First-principles data

Calculations on PdNi2Ge2 in Pm with r2SCAN yield a formation enthalpy of -0.28 eV atom⁻¹.
With r2SCAN+D3(BJ), we obtain for NbMoS2Se2 in P-6m2 a cell length a of 3.318 Å and a c lattice constant of 12.50 Å.
Calculations on Al_Ga in BiGaTeO6 in P312, no. 149 (1 in 6) with r2SCAN yield a substitution energy E_sub of -3.10 eV.
Calculations on Sc4AgAl3 in Pmmm, no. 47 with r2SCAN yield a cell length a of 3.402 Å, a b lattice parameter of 4.785 Å and a c lattice constant of 9.590 Å.